TlAgO2 (space group R-3m, #166) by r2SCAN meta-GGA → free path beyond which half of the heat is carried at 300 K by the Boltzmann equation in r2SCAN 17.5 nm, share of the heat-carrying phonons' scattering that is by four-phonon collisions at 300 K by the Boltzmann equation in r2SCAN 25.7 %